Calculated properties

We ran PBEsol ΔSCF on r2SCAN+rVV10 geometries on a surface Ni atom (bonded to 6 Al and 4 Ni, and to Ti of the adsorbate; 0.1 Å below the adsorbate-free surface's top heavy atom) beside intact adsorbed TiI4 on NiAl(110) (clean surface) (surface coverage 1.08 nm⁻²) (remark: its lab check passed, but had no case like this; at best metastable, as a reacted form is lower) and found that its core-level Ni 2p3/2 binding energy (from the Fermi level, calibrated to one measured line) is 853.32 eV and its core-level Ni 2p3/2 binding-energy shift (relative to the substrate's own line) is 0.45 eV.